r²SCAN+rVV10 run on EtCOOH adsorbed on Si0.5Ge0.5(100)-(2×1), with one H on each dimer atom, adsorbed without dissociation, 0.82/nm² (remark: not checked against measurements; one random arrangement of the alloy; at best metastable, as a reacted form is lower in r2SCAN+rVV10) finished: adsorption energy (negative if bound) = -0.38 eV
RPBE//rev-vdW-DF2 run on Al-terminated RuAl(100) with an adsorbed Cl atom (remark: the same calculation in rev-vdW-DF2 missed its lab check) finished: adsorption energy (negative if bound) = -3.91 eV, formation energy (against HCl(g) and H2(g)) = -1.71 eV
rev-vdW-DF2//r²SCAN+rVV10 run on HNMe2 adsorbed on a free monolayer of MoS2, adsorbed without dissociation, 0.72/nm² (remark: not checked against measurements) finished: adsorption energy (negative if bound) = -0.39 eV
HSE06-D3//r²SCAN+rVV10 run on HF on fluorinated α-Al2O3(0001) with 15.3 bridging F/nm², adsorbed without dissociation, 0.73/nm² (remark: not checked against measurements) finished: adsorption energy (negative if bound) = -0.14 eV
ωB97M-V//r²SCAN+rVV10 run on O3 adsorbed on bare rutile SnO2(110), coverage 0.78 per nm², intact (remark: depends on the slab's thickness) finished: adsorption energy (negative if bound) = -1.04 eV
rev-vdW-DF2//r²SCAN+rVV10 run on 3-hexyne adsorbed on diamond(100)-(2×1), with one H on each dimer atom, adsorbed without dissociation, 0.99/nm² (remark: not checked against measurements) finished: adsorption energy (negative if bound) = -0.45 eV
rev-vdW-DF2 run on CH3CH2CH3* on Rh(111) (remark: this method missed its lab check) finished: adsorption energy (negative if bound) = -0.43 eV, formation energy (against CH4(g) and H2(g)) = 0.91 eV
rev-vdW-DF2 run on WCl5 adsorbed on Ru(0001), with a full layer of H in fcc hollows, coverage 0.99 per nm², intact (remark: not checked against measurements) finished: adsorption energy (negative if bound) = -0.54 eV
RPA@PBEsol//r²SCAN+rVV10 run on AlMe3 adsorbed on bare Cu(100), coverage 0.99 per nm², intact (remark: not checked against measurements; counts from the monomer, though the vapour can be largely dimers) finished: adsorption energy (negative if bound) = -0.67 eV
r²SCAN+rVV10//rev-vdW-DF2 run on adsorbed Si2H6 on the Si-terminated (111) surface of CoSi2 at a preadsorbed Si coverage of 16.1 atoms nm⁻², surface cell area 1.12 nm² (remark: the same calculation in rev-vdW-DF2 missed its lab check on clean surfaces) finished: adsorption energy (negative if bound) = -0.34 eV, change in adsorption energy from the clean surface (positive if weaker) = -0.01 eV
rev-vdW-DF2 run on TiI4 adsorbed on Ir(111), with a quarter layer of O in fcc hollows (2×2), coverage 0.98 per nm², intact (remark: not checked against measurements; at best metastable, as a reacted form is lower in r2SCAN+rVV10; a bond of the surface opens) finished: adsorption energy (negative if bound) = -3.89 eV
rev-vdW-DF2//r²SCAN+rVV10 run on SiH2Cl2/Ge(100)-(2×1) with OH and H on opposite ends of each dimer and every OH on the same side of the row, adsorbed without dissociation, 0.78/nm² (remark: not checked against measurements; at best metastable, as a reacted form is lower in r2SCAN+rVV10) finished: adsorption energy (negative if bound) = -0.52 eV
HSE06-D3//r²SCAN+rVV10 run on HfCl4 adsorbed on hydroxylated bixbyite In2O3(111), with 3.4 bridging OH per nm², coverage 0.56 per nm², intact (remark: not checked against measurements; at best metastable, as a reacted form is lower in r2SCAN+rVV10; a bond of the surface opens) finished: adsorption energy (negative if bound) = -3.31 eV
r²SCAN+rVV10 run on SiH(NMe2)3 adsorbed on fluorinated monoclinic ZrO2(-111), with 18.0 F per nm², adsorbed without dissociation, 0.75/nm² (remark: not checked against measurements; the surface is metastable, as it has a lower form) finished: adsorption energy (negative if bound) = -0.93 eV
r²SCAN+rVV10 run on CrO2Cl2 on hydroxylated α-cristobalite SiO2(101) with 4.9 Q3 silanols per nm², adsorbed without dissociation, 0.61/nm² (remark: this method missed its lab check) finished: adsorption energy (negative if bound) = -0.46 eV
r²SCAN+rVV10 run on HNMe2 adsorbed on bare TiN(111), ending in Ti, adsorbed without dissociation, 1.08/nm² (remark: this method missed its lab check; the slab's magnetism is unchecked; the slab's magnetism is probably much exaggerated; at best metastable, as a reacted form is lower in r2SCAN+rVV10) finished: adsorption energy (negative if bound) = -1.31 eV
RPBE run on MeSH adsorbed on bare RuO2(110), adsorbed without dissociation, 0.85/nm² (remark: the same calculation in r2SCAN+rVV10 missed its lab check; the slab's magnetism is unchecked; at best metastable, as a reacted form is lower in r2SCAN+rVV10) finished: adsorption energy (negative if bound) = -0.85 eV
rev-vdW-DF2//r²SCAN+rVV10 run on EtSH adsorbed on a free monolayer of WSe2, adsorbed without dissociation, 0.66/nm² (remark: not checked against measurements) finished: adsorption energy (negative if bound) = -0.31 eV
HSE06-D3//r²SCAN+rVV10 run on atomic H adsorbed on bare α-MoO3(010), coverage 0.77 per nm² (remark: not checked against measurements) finished: adsorption energy (negative if bound) = -3.01 eV, adsorption energy (against half a free H2 molecule) = -0.74 eV
r²SCAN+rVV10 run on HF adsorbed on fluorinated monoclinic HfO2(-111), with 18.3 F per nm², coverage 0.76 per nm², intact (remark: not checked against measurements; the surface is metastable, as it has a lower form; a bond of the surface opens) finished: adsorption energy (negative if bound) = -0.82 eV
optB88-vdW//rev-vdW-DF2 run on SiH3F* on Mo(321) (remark: the same calculation in rev-vdW-DF2 missed its lab check; some starts fell apart, so it may be short-lived) finished: adsorption energy (negative if bound) = -2.13 eV, formation energy (against HF(g), SiH4(g) and H2(g)) = -3.29 eV
RPBE-D3//r²SCAN+rVV10 run on B2H6-adsorbed hydroxylated bixbyite Y2O3 (111) surface, 3.1 bridging OH groups/nm², adsorbed without dissociation, 0.52/nm² (remark: not checked against measurements; at best metastable, as a reacted form is lower in r2SCAN+rVV10) finished: adsorption energy (negative if bound) = -0.49 eV
RPBE//rev-vdW-DF2 run on Ir(CH2CHCH2)3 adsorbed on Si-terminated IrSi(011) (axes b < a < c) (remark: the same calculation in rev-vdW-DF2 missed its lab check) finished: adsorption energy (negative if bound) = -0.66 eV, formation energy (against Ir(s), CH4(g) and H2(g)) = 11.09 eV
RPBE//rev-vdW-DF2 run on Al(CH3CH(CH2)CH3)2(N(CH3)2) adsorbed on Al-terminated Al3Ti(110) (remark: the same calculation in rev-vdW-DF2 missed its lab check) finished: adsorption energy (negative if bound) = -0.22 eV, formation energy (against Al(s), CH4(g), NH3(g) and H2(g)) = 8.27 eV
r²SCAN+rVV10 run on CoCp2 adsorbed on hydroxylated anatase TiO2(001), with 4.7 terminal OH per nm², adsorbed without dissociation, 0.78/nm² (remark: not checked against measurements; the gap nearly closes, so it's sensitive to the cell and method; the real surface's reconstruction is left out) finished: adsorption energy (negative if bound) = -1.24 eV
CCSD(T)-corrected RPA+rSE//r²SCAN+rVV10 run on AlMe2Cl adsorbed on 4H-SiC(0001), with one H on each top Si atom, adsorbed without dissociation, 1.02/nm² (remark: not checked against measurements; the cluster correction is less sure than usual; counts from the monomer, though the vapour can be largely dimers) finished: adsorption energy (negative if bound) = -0.33 eV
rev-vdW-DF2 run on RuO4 on a distorted clean cubic TaN(100) surface, adsorbed without dissociation, 0.65/nm² (remark: the same calculation in r2SCAN+rVV10 missed its lab check; partly dissociated, with a bond stretched by over 18%; the thin slab distorts; the surface is metastable, as it has a lower form; a bond of the surface opens) finished: adsorption energy (negative if bound) = -10.60 eV
RPBE-D3//r²SCAN+rVV10 run on CHF3 on clean β-Si3N4(0001), adsorbed without dissociation, 0.67/nm² (remark: not checked against measurements; the surface is metastable, as it has a lower form; at best metastable, as a reacted form is lower in r2SCAN+rVV10) finished: adsorption energy (negative if bound) = -0.56 eV
rev-vdW-DF2 run on Ti(NMe2)4 adsorbed on bare Co(0001), coverage 0.68 per nm², intact (remark: the same calculation in r2SCAN+rVV10 missed its lab check) finished: adsorption energy (negative if bound) = -1.95 eV
rev-vdW-DF2//r²SCAN+rVV10 run on atomic Cl adsorbed on hydroxylated MgO(111), with 13.1 bridging OH per nm², at an adsorbate coverage of 1.09 per square nanometre (remark: not checked against measurements; the gap nearly closes, so it's sensitive to the cell and method) finished: adsorption energy (negative if bound) = -1.63 eV, adsorption energy (against half a free Cl2 molecule) = -0.21 eV
RPBE-D3//r²SCAN+rVV10 run on iPrOH adsorbed on bare amorphous InGaZnO4, coverage 0.86 per nm², intact (remark: not checked against measurements; one small patch, and a learned potential made the glass) finished: adsorption energy (negative if bound) = -1.56 eV
RPBE//rev-vdW-DF2 run on Al(CH3)3 adsorbed on Al/Sc-terminated Al3Sc(111) precovered with 10.3 Sc per nm², 1.16 nm² cell (remark: the same calculation in rev-vdW-DF2 missed its lab check on clean surfaces; the surface itself rearranges; the program warned about an electronic state) finished: adsorption energy (negative if bound) = -1.83 eV, change in adsorption energy from the clean surface (positive if weaker) = -1.63 eV